Simulation summary

When B2 MgAg (+4.5% biaxial strain in the (001) plane) is calculated with GGA-PBEsol (remark: doubtful: the k-mesh, or the interpolation on it, may be too coarse), the average in-plane normal stress (+ tensile, − compressive) is 3.618 GPa.

When NaPF₆ (Fm-3m) (+4.5% biaxial strain in the (001) plane) is calculated with r2SCAN meta-GGA, the average in-plane normal stress (+ tensile, − compressive) is 2.314 GPa.

When sphalerite (ZnS) (-1.5% biaxial strain in the (001) plane) is calculated with GGA-PBEsol (remark: doubtful), the average in-plane normal stress (+ tensile, − compressive) is -1.665 GPa.

We ran r2SCAN meta-GGA on PtCoO₂ (R-3m) (+4.5% biaxial strain in the (0001) plane, other dimensions held) and found that its average in-plane normal stress (+ tensile, − compressive) is 19.61 GPa.